DFT results

α-quartz SiO2 in P3221, B on Si's site next to Mg on Si's site, charge 0, spin 1/2, about C1 symmetry, nucleus: Si with 4 O at 1.59 to 1.72 Å, 2.43 Å from the atom with the most spin
functional: r²SCAN on HSE06 geometries
remark: the isotropic part lacks core polarization
A_iso(²⁹Si): 15.0 MHz
b(²⁹Si) (A∥ = a + 2b): -0.59 MHz

gas-phase reaction e + WClBr2 → WBr2 + Cl⁺ + 2e
functional: PBE0-D3(BJ)//ωB97X-D3(BJ)
remark: not checked against measurements
minimum energy thermochemically required for the reaction at 0 K: 17.39 eV

MgO in Fm-3m, C on O's site, charge -2
functional: DFT-r2SCAN
remark: such values missed their lab check
O 1s ΔBE (initial state, defective minus perfect crystal, 9-atom average at 3.1 Å from the defect center): -1.07 eV

amorphous InGaZnO4 of low density (5.53 g/cm³), O atom (neighbours Zn at 1.96 Å (which has 4 O), Zn at 2.09 Å (4 O), In at 2.11 Å (5 O), In at 2.30 Å (5 O)), defect-free, quenched sample 7
functional: HSE06 ΔSCF on r²SCAN geometries
remark: not checked against measurements; a learned potential made the glass
O 1s core-level binding energy shift relative to the O average in the defect-free film: 0.32 eV

bare Ru(0001), ordered monolayer of the carboxylic acid C13H26O2 (R-COOH → RCOO* + ½ H2, R = dodecyl), 5.29 molecules per nm², 1 per cell
functional: optB88-vdW on rev-vdW-DF2 geometries
remark: this kind of calculation missed its lab check; such changes were mostly too negative; noisy by about 0.05 eV
ΔWF upon coating: -1.84 eV

CH3CH(CH3)NC(CH3)NC(CH2)CH3 adsorbate on Ni-terminated δ-Ni2Si(100) (lattice axes b < a < c)
functional: optB88-vdW//rev-vdW-DF2
remark: the same calculation in rev-vdW-DF2 missed its lab check
ΔEf (vs. CH4(g), NH3(g), H2(g)): 5.52 eV

gas-phase ion-pair formation e⁻ + SbCl2(OMe) → SbCl2⁻ + OCH3⁺ (rearranged) + e⁻
functional: r²SCAN-D4//ωB97X-D3(BJ)
remark: not checked against measurements; a ground state's spin is unsure
minimum energy thermochemically required for the reaction at 0 K: 8.63 eV

SiH3N(CH3)2 on Si-terminated NiSi2(111)
functional: r²SCAN+rVV10//rev-vdW-DF2
remark: the same calculation in rev-vdW-DF2 missed its lab check on binding energies
Gibbs adsorption energy within the harmonic approximation at 200 °C and 10 Pa: 0.36 eV
Gibbs adsorption energy within the harmonic approximation at 300 °C and 10 Pa: 0.63 eV
Gibbs adsorption energy within the harmonic approximation at 400 °C and 10 Pa: 0.91 eV

amorphous In-Ga oxide (In:Ga = 2:1), O atom (bonded to 3 In and 1 Ga; 3.27 Å from the defect) at an O vacancy (charge 0; the missing O was bonded to 1 In and 2 Ga; nearest metals In at 1.7 Å, Ga at 1.8 Å, Ga at 2.5 Å, Ga at 3.3 Å and In at 3.4 Å)
functional: DFT-r2SCAN
remark: such values missed their lab check; a learned potential made the glass; includes a lasting rearrangement of the glass
¹⁷O C_Q: -2.51 MHz
quadrupole asymmetry parameter η: 0.83

monoclinic gallium oxide, Zr on the Ga site (Zr_Ga), 4i Wyckoff site, 6 O neighbours, mean distance 2.00 Å
functional: DFT-HSE06
minimum Zr–O interatomic distance in charge state +1: 2.01 Å
Zr displacement from the ideal lattice site, charge state +1: 0.09 Å

amorphous In-Ga-Zn oxide (In:Ga:Zn = 5:1:3), Zn atom (bonded to 5 O; to 4 O without the defect; 3.30 Å from the defect) at interstitial H (charge -1; as a hydroxyl; nearest metals Zn at 2.7 Å, In at 2.8 Å, In at 2.8 Å, In at 2.8 Å and Zn at 2.9 Å)
functional: LAK on r²SCAN geometries
remark: such values missed their lab check; a learned potential made the glass; it may ionize in a larger cell; metals trap two of the electrons, and in HSE06 such forms are almost never as stable as charge +1; includes a lasting rearrangement of the glass
⁶⁷Zn quadrupolar coupling constant C_Q: 17.4 MHz

initially bare rutile TiO2(110), after replacing 2.6 O per nm² by 2 F each, 1.15 nm² cell
functional: r²SCAN+rVV10
remark: sensitive to the slab's thickness
q_Ti from Bader analysis before modification, averaged over surface Ti that will bond to 1 added F: 2.33 e
mean net atomic charge (Bader) after modification, surface Ti with 1 added F neighbours: 2.38 e
average backbond length to O before the modification for surface Ti bound to 1 of the added F (intact backbonds only): 1.968 Å
mean Ti–O back-bond length after modification, intact back bonds of surface Ti bonded to 1 added F: 1.982 Å

amorphous In-Ga-Zn oxide (In:Ga:Zn = 2:1:2), Ga atom (neighbours O at 1.80, 1.83 and 1.84 Å; nearest metal Zn at 3.08 Å; 1.89 Å from the defect) at an O vacancy (charge +1; the missing O was bonded to 2 Ga and 1 Zn; nearest metals Ga at 1.6 Å, Ga at 1.9 Å, Zn at 2.1 Å, Zn at 3.0 Å and In at 3.2 Å)
functional: DFT-r2SCAN
remark: a learned potential made the glass; this form is never the stable one in HSE06
s-projected atomic spin population (PAW sphere): 0.017 electrons
p contribution to the atom's net spin in its projector augmented-wave (PAW) sphere: 0.039 electrons
d-orbital spin population in the atom's PAW sphere: 0.012 electrons

tantalum substituted on the hafnium site at the 180° domain wall on (100) in ferroelectric Pca2_1 Hf0.5Zr0.5O2, with the tetragonal pattern reversed and the polar layers in register, cations ordered in planes that alternate along c, charge +1, defect at (0, 0, 0) of the non-polar parent's cell, one defect per 51 Å² of wall, wall moving with oxygen crossing the cation plane
functional: HSE06 on r²SCAN+rVV10 geometries
remark: not checked against measurements
DW migration barrier, defect-free, same wall area: 0.106 eV

one manganese atom on an unsupported 1H-phase WSe2 monolayer with one selenium vacancy on the upper side
functional: rev-vdW-DF2 on r²SCAN+rVV10 geometries
remark: the same calculation in r2SCAN+rVV10 missed its lab check
adsorption energy at the most stable site, relative to the isolated atom (positive = bound): 3.26 eV
saddle-point energy for permeation relative to the free atom: -0.47 eV
energy of the lowest-energy site referenced to the adatom on the pristine sheet: -2.90 eV
ΔETS for passing through the sheet (ref. adatom on pristine sheet): -0.11 eV

P42/nmc tetragonal Hf0.5Zr0.5O2, Sr on 3.12% of cation sites, compensating O vacancies on 1.56% of O sites, in-plane lattice fixed to the polar phase's (001) plane at -2% biaxial strain, most stable orientation of this phase, one Zr16Hf15SrO63 special quasirandom structure
functional: DFT-r2SCAN
remark: not checked against measurements; the tetragonal cell is distorted, and is tetragonal only on average
pseudocubic short-axis length: 4.956 Å
length of the middle pseudocubic axis: 5.172 Å
longest pseudocubic axis: 5.250 Å